Simulation summary

According to GGA-PBEsol, Sc2S2Te (Immm) has a transverse speed of sound in a polycrystal of 2.884 km/s and an elastic Debye temperature of 329.8 K. According to PET-MAD-S 1.6 (machine-learned potential), Rb3K2CuAsP (R-3m) (R-3m ordering, 100% unlike pairs) has a transverse speed of sound in a polycrystal of 1.702 km/s and an elastic Debye temperature of 178.9 K. According to r²SCAN, Mn3Pt12Cu (P4/mmm) has a transverse speed of sound in a polycrystal of 2.224 km/s and an elastic Debye temperature of 302.4 K. According to GGA-PBEsol, Co4AgNi (P-6m2) has a transverse speed of sound in a polycrystal of 2.975 km/s and an elastic Debye temperature of 438.2 K.